[r2SCAN meta-GGA] tetragonal AuCu₃Pd₂ (space group P4/mmm, tetragonal): field gradient's asymmetry (Pd) = 0.00, quadrupole coupling size (Pd) = 0.696 MHz, highest NQR line (Pd) = 0.209 MHz, field gradient Vzz (Au) = -8.23 ×10²¹ V/m², field gradient's asymmetry (Au) = 0.00, quadrupole coupling size (Au) = 109 MHz
[r2SCAN meta-GGA] Sr4Zr3TiO12 (space group P-1), at 300 K: lattice thermal conductivity within one 100 nm grain (a) = 2.0 W/(m K), lattice thermal conductivity within one 100 nm grain (b) = 1.9 W/(m K), lattice thermal conductivity within one 100 nm grain (c) = 2.0 W/(m K)